According to r2SCAN+SOC, Mo substituting for Hf (next to 6 C) in HfZrCN in P3m1 (1 in 8) has an electronic density of states near the Fermi level (within about 0.4 eV) of 0.274 states/eV per atom. According to BLYP, AgIn₂ in Fm-3m, #225 (remark: doubtful) has an electronic density of states near the Fermi level (within about 0.4 eV) of 0.342 states/eV per atom. According to r2SCAN+rVV10, a C14 HfFe₂(10-10) slab (12.6 Å thin film) (remark: doubtful: it includes the strain energy of another functional's geometry) has a surface energy per unit area of 2.8 J/m². According to BLYP, a HfRuSi(100) slab in Pnma, #62 (9.5 Å thin film) has an electronic density of states near the Fermi level (within about 0.2 eV) of 0.770 states/eV per atom. According to PBEsol, a Sc₂Cu₂Sn(110) slab in Cmmm, #65 (11.9 Å thin film) has a workfunction of 3.4 eV. At the HSE06 level, a sheet of AsP3 shows a length of lattice vector a of 3.323 Å, a cell length b of 5.796 Å and a separation of the outermost nuclei along the surface normal of 1.330 Å. According to r2SCAN, MgRh₄NiIn₂ in P4/mmm, #123 has a length of lattice vector a of 4.398 Å and a lattice parameter c of 6.224 Å. According to r2SCAN, Te_Se in Ti₃NSe in Cmcm, #63 (1 out of 6) has a substitution energy of 1.6 eV. According to PBEsol, a neutral Ag vacancy (site 1 of 3) in RbAg3Br6 in P1 (30-atom cell, from the pure elements) has a defect formation enthalpy ΔHf of 1.2 eV. According to HSEsol, Nb substituting for Ta (site 3 of 5) in Ta5Ti3C8 in R3m (20% Nb) has an electronic density of states near the Fermi level (within about 0.4 eV) of 0.232 states/eV per atom. At the PBEsol level, TiHfPd6 in P4/mmm shows an average volume per atom of 15 Å3/atom. According to r2SCAN, LaGd2Al3F18 in Immm has an average volume per atom of 17 Å3/atom.